amorphous InGaZnO4 surface carrying 6.9 × 10¹⁴ OH/cm², band of the antisymmetric Si-Cl stretch of Cl bonded to Si (2 modes per cell) at the reacting site after the step O-H* + O-Si(SiCl3)Cl2* → (O)2Si(SiCl3)Cl* + HCl (earlier: Si2Cl6 binds at O-H and loses Cl as HCl; SiCl3 = trichlorosilyl), cell covering 1.2 square nanometres / PBEsol (remark: not checked against measurements; one small patch, and a learned potential made the glass; another conformer than in r2SCAN+rVV10; a dipole slope is far from the other methods'; the product may have lower forms) / infrared intensity (per cell, field normal to the surface): 7.5 km/mol
Ru48Mo12N40 in amorphous form, formed by rapid cooling of the melt / r2SCAN on PBEsol geometries (remark: some light atoms bonded to each other; not fully relaxed; a learned potential made the glass) / rough share of the projected density of states at the Fermi level (on Ru): 78 % / rough share of the projected density of states at the Fermi level (on Mo): 14 % / rough share of the projected density of states at the Fermi level (on N): 7 %
wurtzite gallium mononitride, indium substituting for gallium neighboring lithium substituting for gallium (In_Ga–Li_Ga), charge -1, spin 1/2, about Cs symmetry, nucleus: Ga with 4 N at 1.88 to 1.97 Å, 3.85 Å from the atom with the most spin, mean of 2 alike / HSE06 (remark: the isotropic part lacks core polarization) / isotropic ⁶⁹Ga hyperfine coupling a: -8.70 MHz / axial ⁶⁹Ga hyperfine coupling b (A∥ = a + 2b): 0.32 MHz
α-cristobalite SiO2(101) with 4.9 single silanols per nm², C atom (in C8H17N2Ni; bonded to H, N and 2 C; C-N 1.47 Å, C-C 1.52 to 1.53 Å) of the adsorbed product of the step O-H* + Ni(iPr-amd)2 → O-Ni(iPr-amd)* + HiPr-amd (iPr-amd = N,N'-diisopropylacetamidinato), coverage 0.61 per nm² / r2SCAN+rVV10 (remark: the product may have lower forms) / bond length C-H: 1.10 Å / height above the adsorbate-free surface's top heavy atom: 2.2 Å
PtHCl(CO)2 + BH3 → PtH2(CO)2 + BH2Cl (gas-phase ligand exchange) / PW6B95-D3(BJ)//ωB97X-D3(BJ) (remark: not checked against measurements) / reaction enthalpy at 298 K: -56.0 kJ/mol
amorphous In-Ga-O with In:Ga = 1:1, O atom (of a hydroxyl; neighbours Ga at 1.92 Å (which has 4 O), Ga at 1.98 Å (4 O); H at 0.977 Å; 0.98 Å from the defect) at interstitial H (charge +1; as a hydroxyl; nearest metals Ga at 2.4 Å, Ga at 2.5 Å, Ga at 2.5 Å, Ga at 2.6 Å and In at 3.2 Å) / LAK with a full core hole on r2SCAN geometries (remark: such values missed their lab check; a learned potential made the glass) / shift of the onset of the O K-edge absorption (relative to the same atom without the defect): 1.69 eV / shift of the centroid of the O K-edge absorption (relative to the same atom without the defect): 0.95 eV
amorphous In-Ga-Zn-O (In:Ga:Zn = 2:1:2), O atom (bonded to 2 In and 1 Zn; 1.70 Å from the defect) at interstitial H (charge -1; as a hydroxyl; nearest metals Ga at 2.3 Å, Zn at 2.4 Å, In at 2.9 Å, Zn at 3.1 Å and In at 3.3 Å) / r2SCAN (remark: such values missed their lab check; a learned potential made the glass; the structure isn't a minimum in HSE06; metals trap two of the electrons, and in HSE06 such forms are almost never as stable as charge +1; includes a lasting rearrangement of the glass; the sign means little, as η is near 1) / quadrupole coupling C_Q of ¹⁷O: 3.82 MHz / field-gradient asymmetry η: 0.90
bulk solid phase of CuCl [F-43m], etch reaction CuCl(s) + THF(g) → CuCl(THF)(g) / rev-vdW-DF2//r2SCAN+rVV10 (remark: only r2SCAN+rVV10 has a lab check's verdict) / overall reaction energy per atom removed: 0.76 eV
bare β-Ga2O3(010), F atom (in F5W; bonded to W, and to Ga of the surface; F-W 2.28 Å, F-surface Ga 1.84 Å) of reacted WF6 (split into F5W (on Ga and O) and F (on Ga)), coverage 0.73 per nm² / r2SCAN ΔSCF on r2SCAN+rVV10 geometries (remark: its lab check passed, but had no case like this; the surface is metastable, as it has a lower form; other products may be lower) / core-level F 1s binding energy (from the vacuum level of the adsorbate-free surface, calibrated to one measured line): 690.88 eV
substitutional P_Sc at the coincidence boundary between Al3Sc (111) and Si-terminated 3C-SiC (111), areal solute density 1/1.16 nm⁻², commensurate 4:13 surface cells, θ = 13.9°, ε(SiC) = 4.1%, 4.1% / r2SCAN (remark: not checked against measurements; an idealized interface, with no sites tried inside the SiC; the conductor would break within itself first) / free-surface segregation energy from a substitutional site in bulk Al3Sc (negative if bound) (solute on the Al3Sc fracture surface): -1.20 eV
CaTiO3 (perovskite, 8 f.u.) with 1 Bi-for-Ca and 1 Li-for-Ca substitutions, stress-free Pm cell, most stable ordering found, pseudocubic frame with a ≤ b ≤ c, single-domain state at 0 K, strain held fixed / PBEsol (remark: the same calculation in r2SCAN+rVV10 missed its lab check; the perovskite cell's tilts and polarity may come from its cation order; the cell is polar, so this may be a frozen ferroelectric's response; r2SCAN+rVV10 overestimates undoped CaTiO3's permittivity) / lowest principal static permittivity: 51.8 / middle principal static permittivity: 152 / highest principal static permittivity: 191
an O vacancy with added 2 H near the interface of amorphous HfO2 on amorphous SiO2, 5.5 Å into the amorphous SiO2 from interface 1 / HSE06 (remark: one site in one model; one charge is only metastable; the passivant doesn't stay bonded at the defect; its depth differs with its charge; this method missed its lab check) / transition level above valence band of amorphous HfO2 (+3/+2): -0.81 eV
Ga dangling bond (two As and one O neighbours) near the interface of Al2O3 on Ga-terminated GaAs(001), 0.8 Å into the GaAs from interface 1, the upper cation-terminated (001) face of GaAs against Al2O3, total charge 0, reaction: among the atoms of Ga-H + H′2, a step that breaks Al-H and H-H and forms Ga-H and H-H / HSE06 (remark: one path at one site in one model; a more direct path may be much lower; a doubtful saddle; no saddle lies above both ends; not checked against measurements) / reverse barrier: 0.95 eV
slab of hexagonal wurtzite Al0.67Sc0.33N(0001) in contact on both sides with the (0001) surface of short-circuited ruthenium electrodes, 8 cation planes thick, ordered alloy with zigzag chains of the rarer cation, hcp Ru strained to fit the film, abrupt single-domain model, with 1 N added for each outermost cation at its top interface, polarized toward the top interface / r2SCAN+rVV10 (remark: not checked against measurements; includes any change in the interface's reconstruction) / energy change from the stoichiometric interface (relative to N2 at 0 K, uncorrected): -1.03 eV per N added
cubic aluminum monophosphide, tantalum substituting for aluminum (Ta_Al), uncharged, 2 unpaired e⁻ / HSE06 (partly with r2SCAN force constants) + T-matrix (remark: not checked against measurements; leaves out scattering by the defect's spin or reorientation) / lowest resonant phonon-scattering frequency (sharp or broad, from the scattering phase shifts): 2.1 THz
titanium monosilicide [Pnma], sulfur interstitial (S_i), most favorable position, S surrounded by 4 Ti and 4 Si atoms, supplied by H2S decomposition with H2 evolution / r2SCAN+rVV10 on rescaled r2SCAN geometries (remark: not checked against measurements) / solution energy (without zero-point energy): 3.07 eV / solution energy (with zero-point energy from r2SCAN): 3.00 eV